Computed values

According to LAK on r²SCAN geometries, an O atom (bonded to 3 In at 2.01 to 2.59 Å) in reduced-density amorphous InGaZnO₄ (ρ = 5.53 g cm⁻³) (quenched, defect-free, sample ID 4) (remark: such values missed their lab check; a learned potential made the glass) has a ¹⁷O quadrupolar coupling constant C_Q of 4.28 MHz.
At the PBEsol on r²SCAN geometries level, H interstitial at the (0001) I2 stacking fault in hexagonal ZnO (#186) (defect charge of +1) (remark: not checked against measurements) shows a minimum segregation energy over sites in the planar fault, for the side of the polar fault on which the defect has the lower energy, negative if bound to the fault of 0.020 eV and a minimum segregation energy over sites near the planar fault, for the side of the polar fault on which the defect has the lower energy, negative if bound to the fault of -0.007 eV.
According to DD-PBE0 on HSE06 geometries, a substitutional Mg impurity at the Sn site in rutile SnO₂ (charge 0, spin 1, about C2v symmetry) has a total magnesium spin population of -0.01 electrons, a total oxygen spin population of 2.04 electrons and a total tin spin population of -0.03 electrons.
According to LC-ωPBE-D3(BJ)/SMD//B3LYP-D4, the aqueous etch step in which H2O, aided by the F⁻ ion, breaks the Si-O bond of the SiO₂ model cluster Si(OH)₂F-OSiH₃ (associative attack at 1 molar etchant, with 3 more water molecules included explicitly) (remark: this method missed its lab check; in ωB97M-V/SMD it lies below a neighboring minimum, so is no barrier from that side; the vibrations don't confirm a saddle) has a ΔG(separated reactants → TS2) at 25 °C (H transfer) of 35.2 kJ/mol.
According to RPBE//rev-vdW-DF2, the (201) surface of RhSi (Pnma) (outer planes as cut: Rh/Rh/Si/Si at depths of 0.0/0.2/0.3/1.2 Å, axes: 5.6 × 3.1 × 6.4 Å) (remark: not checked against measurements) has a specific surface energy (at mid-range chemical potentials) of 2.1 J/m2.
According to r²SCAN+rVV10, AlHMe2 adsorbed on Si(100)-(2×1), with one H on each dimer atom (coverage 0.85 per nm², reacted: 1 of its H on 1 Si, its Al on 1 Si, inserted into a surface bond, and in the surface 1 Si-Si bond opened) (remark: not checked against measurements; counts from the monomer, though the vapour can be largely dimers; other products may be lower) has an energy change on reactive adsorption of the gas-phase molecule (negative if exothermic) of -0.83 eV.
According to r2SCAN meta-GGA, an O atom (bonded to 3 In and 1 Ga at 1.85 to 2.33 Å) in In-Ga-Zn oxide (amorphous, 2:1:1 metal atomic ratio) (quenched, defect-free, sample ID 5) (remark: such values missed their lab check; a learned potential made the glass) has a ¹⁷O quadrupolar coupling constant C_Q of -3.43 MHz and a quadrupolar asymmetry parameter η_Q of 0.33.
At the rev-vdW-DF2 on r²SCAN+rVV10 geometries level, the reaction La-O + NH3 → La-NH2 + H-O of one molecule with one La-O bond in LaAlO₃ in non-crystalline form (3-bond average, typical sites) (remark: the same calculation in r2SCAN+rVV10 missed its lab check on reaction energies; a learned potential made the glass; the search is unsure in glasses with a metal; at some sites the attacked bond doesn't fully break) shows a Δ_rE relative to the infinitely separated molecule and glass, negative if exoergic of 1.53 eV.
According to LAK on r²SCAN geometries, an O vacancy (charge +1; the missing O was bonded to 3 Ga; nearest metals Ga at 1.8 Å, Ga at 2.2 Å, Ga at 2.4 Å, Ga at 3.4 Å and Ga at 3.5 Å) in amorphous oxide of In and Ga in the atomic ratio 1:5 (remark: not checked against measurements; a learned potential made the glass; this form is never the stable one in HSE06) has a root-mean-square width of the entire electron spin resonance spectrum arising from indium, gallium and hydrogen hyperfine interactions of 52.1 mT, a standard deviation of the full EPR spectrum due to In, Ga and H hyperfine splittings excluding the largest-contributing nucleus of 26.7 mT and a fractional spin participation ratio in a supercell of approximately 180 atoms of 0.043.
At the rev-vdW-DF2 level, atomic H on H-precovered Mo(110) (10.7 H/nm²) (simulation cell of 1.12 nm² in the surface plane) shows a minimum adsorbate–surface H–Mo distance of 1.90 Å.
According to r²SCAN molecular dynamics, a recoiling Si atom in Si3N4 (β-Si3N4 structure, bonded to 4 N, 182-atom cell at 0 K, kicked about 3° off [-1010], 55° from pointing at a bonded neighbour, on a line that passes 0.9 Å from the N atom 3.2 Å ahead) (remark: not checked against measurements) has an E_d (any lasting lattice damage) of 70.8 eV and a TDE for Frenkel pair production (PKA or any other atom) of 70.8 eV.
At the transition-state theory on r²SCAN+rVV10 level, the reaction MoCl5 → MoCl4* + Cl* at a full inhibitor layer of (dimethylamino)trimethylsilane (bound by SiMe3(NMe2) → SiC5H14N* + ½ H2; 1.8 per nm²), less one molecule per cell, on bare Pt(111) (1.67 nm² cell, gas at 10 Pa) (remark: not checked against measurements; an unconfirmed saddle; with estimated vibrations) shows an Arrhenius activation energy of the reaction from the adsorbed state at 400 °C of 0.14 eV, a log10 of the forward prefactor in s⁻¹ at 400 °C, with the adsorbed state as the initial state of 13.2, a base-10 logarithm of the unimolecular rate constant from the adsorbed state in s⁻¹ at 400 °C of 12.2, a log10(k_rev/s⁻¹) at 400 °C of 11.1 and a log10(forward TOF / s⁻¹) at 400 °C, without the back reaction of 4.1.
According to r2SCAN meta-GGA, an extra Tl atom in organosilicate glass (SiCOH) with CH2 as a quarter of its bridges (charge +3, mean over cells' lowest sites) (remark: this method missed its lab check; the glass is a bond-switching model) has a shortest interatomic distance from Tl of 2.78 Å.
According to harmonic transition-state theory on r²SCAN+rVV10//rev-vdW-DF2, the reaction Hf(N(CH3)2)2* → Hf(CH3NCH2)(N(CH3)2)* + H* on Si-terminated HfSi(210) (axes b < c < a) (remark: the same calculation in rev-vdW-DF2 missed its lab check on barriers; the barrier may be too low, as DFT didn't follow the whole path) has a log10(k_f/s⁻¹) at 200 °C of 6.7, a log10(k_f/s⁻¹) at 300 °C of 7.8, a log10(k_f/s⁻¹) at 400 °C of 8.5 and a base-10 logarithm of the per-site reverse rate constant in s⁻¹ at 300 °C and unit coverages of 7.3.
At the B2GP-PLYP-D3(BJ)//ωB97X-D3(BJ) level, the ionizing collision of an electron with a free BrNO molecule producing NO + Br⁺ + 2e (remark: not checked against measurements) shows a thermodynamic threshold energy at 0 K of 12.73 eV.
At the r²SCAN-D4/SMD//B3LYP-D4 level, the aqueous cleavage of the Si-O bond of Si(OSiH3)F2-OSiH3 (a cluster model of SiO2) by water (helped by NH4⁺) (associative attack at 1 molar etchant, with 3 more water molecules included explicitly) (remark: this method missed its lab check) shows a Gibbs free energy barrier at 25 °C (largest rise from the reactants or any preceding minimum) of 52.2 kJ/mol and a log10 of the Eyring rate constant per bond (s⁻¹) at 25 °C and 1 M etchant of 3.7.
According to r2SCAN meta-GGA, a freestanding 1.78 nm (111) film of cubic Ir (#225) (8 atomic layers thick, top surface covered by an ordered nitrogen overlayer at 7.8 atoms nm⁻²) (remark: this method missed its lab check on elements' work functions; the adsorbed layer is unstable against desorbing as molecules) has an electron work function W, mean of the top and bottom sides of 5.93 eV.
At the ωB97M(2) with measured sublimation enthalpies level, the reaction Ru(cymene)(chd)(g) + 32 H2O(g) → Ru(s) + 16 CO2(g) + 43 H2(g) (chd: 1,3-cyclohexadiene, cymene: p-cymene) (remark: the same calculation in ωB97M-V missed its lab check) shows an enthalpy change of the reaction at 298 K of 13.90 eV.
According to rev-vdW-DF2, the elementary step CCHCCHCHCHCO* + * → CCHCHCHCCHC* + O* on Rh(111) has a C-O bond length in the transition state (breaking bond) of 1.91 Å, a modulus of the imaginary harmonic frequency of the transition structure on a rigid slab of 468 cm^-1, a net Bader charge of the adsorbate at the transition state of -1.25 e and a zero-point energy correction to the forward activation energy of -0.07 eV.
At the rev-vdW-DF2 level, Ti(HI)NI* → TiNI* + HI* on N/Ti-terminated TiN(100) shows a Ti-I bond length in the transition state (breaking bond) of 3.80 Å, a modulus of the imaginary harmonic frequency of the transition structure on a rigid slab of 29 cm^-1, a net Bader charge of the adsorbate at the transition state of -0.51 e and a zero-point energy correction to the forward activation energy of 0.00 eV.
At the ωB97M(2)//PBE0-D3(BJ) level, the gas-phase reaction SiBr3 → SiBr2 + Br shows a bond dissociation enthalpy, ΔH_298 of 204.2 kJ/mol.
According to PBEsol ΔSCF on r²SCAN+rVV10 geometries, a C atom (in a molecule with no bond to the surface; bonded to H and 2 N; C-N 1.32 to 1.36 Å) of intact adsorbed 1,2,4-triazole on amorphous SiO₂ with 4.1 Si-CH₃ groups/nm² (adsorbed at an areal density of 0.69/nm²) (remark: its lab check passed, but had no case like this; one small patch, and a learned potential made the glass) has a C 1s BE (vs. E_vac of the adsorbate-free surface, one-point calibration to experiment) of 290.44 eV.
According to HSE06 hybrid DFT, Ti on Hf's site in HfZrO4 (Pc) (polar orthorhombic phase, Hf and Zr in alternate (001) planes, charge -2, spin 1, about C1 symmetry, nucleus: Ti with 7 O at 2.15 to 2.41 Å, part of the defect and with the most spin) (remark: transition-metal guests' couplings missed their lab check; much of the isotropic part may be the PAW potential's error; the orbital term is left out, and may be large) has an A_iso(⁴⁷Ti) of 41.3 MHz.
According to ωB97M-V//ωB97X-D3(BJ), the gas-phase dissociation B(vinyl)Cl2⁺ → BCl2 + C2H3⁺ (remark: not checked against measurements) has a ΔE of dissociation at 0 K of 3.39 eV.